{"formula": "Al2InAsSb2", "sg": "P3m1", "xc": "MACE-MPA-0 (machine-learned potential)", "energy of formation [eV/atom]": -0.17}